- Mn-Co-Cu-Al compound Mn4CoCu7Al4 (P-43m, No. 215): r²SCAN (remark: doubtful: it includes the strain energy of another functional's geometry) energy relative to the composition-weighted average of MnCo2Al and MnCu2Al in their Fm-3m forms 4.985 meV/atom